r2SCAN, from the optical spectrum gives BaC6F [P6_3/mmc] an intraband plasma frequency of 4.67 eV. PBEsol, from the optical spectrum predicts that CaHf3S6 [C2/m] (wavelength: 633, thickness: 10) has an intraband plasma frequency of 3.86 eV.